Simulation summary

At the r2SCAN+SOC level, electrons in Sb2 Se2 Te1 [R3m, no. 160] (remark: The undoped crystal's own electrons and holes change the coefficient by 10 μV/K or more up to 10¹⁹ per cm³ at 600 K and up to 10¹⁹ at 900 K, and the second set's often at heavier doping and lower temperature too. Those values, of which some even have their sign reversed, hang on the gap, and on giving electrons and holes the same relaxation time. r2SCAN usually makes a gap too narrow. HSE06 gives these bands a gap of 0.32 eV) shows a thermoelectric power at 300 K and a carrier density of 1e+18 cm⁻³ of -305 uV/K, a thermoelectric power at 300 K and a carrier density of 1e+19 cm⁻³ of -130 uV/K and a thermoelectric power at 300 K and a carrier density of 1e+20 cm⁻³ of -54 uV/K. According to r2SCAN+SOC, holes in Mg3 O6 W1 [R-3, no. 148] (remark: The holes are so heavy that they may hop rather than move in bands, which the calculation assumes) has a thermoelectric power at 300 K and a carrier density of 1e+18 cm⁻³ of 783 uV/K, a thermoelectric power at 300 K and a carrier density of 1e+19 cm⁻³ of 585 uV/K, a thermoelectric power at 300 K and a carrier density of 1e+20 cm⁻³ of 386 uV/K and a thermoelectric power at 300 K and a carrier density of 1e+21 cm⁻³ of 181 uV/K. According to HSE06+SOC, electrons in Ba2MgSi2O7 [P-421m] has a thermoelectric power at 300 K and a carrier density of 1e+18 cm⁻³ of -397 uV/K, a thermoelectric power at 300 K and a carrier density of 1e+19 cm⁻³ of -206 uV/K and a thermoelectric power at 300 K and a carrier density of 1e+20 cm⁻³ of -65 uV/K. At the r2SCAN+SOC level, electrons in AgPS [Pnma] (remark: The undoped crystal's own electrons and holes change the coefficient by 10 μV/K or more up to 10¹⁹ per cm³ at 600 K and up to 10²⁰ at 900 K, and the second set's often at heavier doping and lower temperature too. Those values hang on the gap, and on giving electrons and holes the same relaxation time. r2SCAN usually makes a gap too narrow. HSE06 gives these bands a gap of 0.89 eV) shows a thermoelectric power at 300 K and a carrier density of 1e+18 cm⁻³ of -586 uV/K, a thermoelectric power at 300 K and a carrier density of 1e+19 cm⁻³ of -390 uV/K, a thermoelectric power at 300 K and a carrier density of 1e+20 cm⁻³ of -196 uV/K and a thermoelectric power at 300 K and a carrier density of 1e+21 cm⁻³ of -43 uV/K. At the HSE06+SOC level, holes in Cs3 F7 Ge1 [P4/mbm, no. 127] shows a thermoelectric power at 300 K and a carrier density of 1e+18 cm⁻³ of 796 uV/K, a thermoelectric power at 300 K and a carrier density of 1e+19 cm⁻³ of 597 uV/K, a thermoelectric power at 300 K and a carrier density of 1e+20 cm⁻³ of 399 uV/K and a thermoelectric power at 300 K and a carrier density of 1e+21 cm⁻³ of 196 uV/K. At the r2SCAN+SOC level, holes in Hg1 S4 Zn3 [P-43m, no. 215] shows a thermoelectric power at 300 K and a carrier density of 1e+18 cm⁻³ of 609 uV/K, a thermoelectric power at 300 K and a carrier density of 1e+19 cm⁻³ of 412 uV/K, a thermoelectric power at 300 K and a carrier density of 1e+20 cm⁻³ of 225 uV/K and a thermoelectric power at 300 K and a carrier density of 1e+21 cm⁻³ of 75 uV/K. At the HSE06+SOC level, electrons in O3 Pt1 Se1 [P2₁/m, no. 11] shows a thermoelectric power at 300 K and a carrier density of 1e+18 cm⁻³ of -624 uV/K, a thermoelectric power at 300 K and a carrier density of 1e+19 cm⁻³ of -426 uV/K, a thermoelectric power at 300 K and a carrier density of 1e+20 cm⁻³ of -232 uV/K and a thermoelectric power at 300 K and a carrier density of 1e+21 cm⁻³ of -75 uV/K. At the HSE06+SOC level, holes in PbCN2 [Pnma] shows a thermoelectric power at 300 K and a carrier density of 1e+18 cm⁻³ of 674 uV/K, a thermoelectric power at 300 K and a carrier density of 1e+19 cm⁻³ of 476 uV/K, a thermoelectric power at 300 K and a carrier density of 1e+20 cm⁻³ of 280 uV/K and a thermoelectric power at 300 K and a carrier density of 1e+21 cm⁻³ of 101 uV/K. At the r2SCAN+SOC level, holes in BaY2PdO5 [P4/mbm] shows a thermoelectric power at 300 K and a carrier density of 1e+18 cm⁻³ of 748 uV/K, a thermoelectric power at 300 K and a carrier density of 1e+19 cm⁻³ of 551 uV/K, a thermoelectric power at 300 K and a carrier density of 1e+20 cm⁻³ of 358 uV/K and a thermoelectric power at 300 K and a carrier density of 1e+21 cm⁻³ of 184 uV/K. According to HSE06+SOC, electrons in ScBr₃ (scandium(III) bromide) [R-3, no. 148] has a thermoelectric power at 300 K and a carrier density of 1e+18 cm⁻³ of -761 uV/K, a thermoelectric power at 300 K and a carrier density of 1e+19 cm⁻³ of -563 uV/K, a thermoelectric power at 300 K and a carrier density of 1e+20 cm⁻³ of -365 uV/K and a thermoelectric power at 300 K and a carrier density of 1e+21 cm⁻³ of -171 uV/K. According to HSE06+SOC, electrons in S1 Se7 Zn8 [F-43m, no. 216] has a thermoelectric power at 300 K and a carrier density of 1e+18 cm⁻³ of -249 uV/K, a thermoelectric power at 300 K and a carrier density of 1e+19 cm⁻³ of -90 uV/K and a thermoelectric power at 300 K and a carrier density of 1e+20 cm⁻³ of -24 uV/K. At the r2SCAN+SOC level, holes in Zr(SO4)2 [Pnma] (remark: The holes are so heavy that they may hop rather than move in bands, which the calculation assumes) shows a thermoelectric power at 300 K and a carrier density of 1e+18 cm⁻³ of 762 uV/K, a thermoelectric power at 300 K and a carrier density of 1e+19 cm⁻³ of 564 uV/K, a thermoelectric power at 300 K and a carrier density of 1e+20 cm⁻³ of 367 uV/K and a thermoelectric power at 300 K and a carrier density of 1e+21 cm⁻³ of 179 uV/K.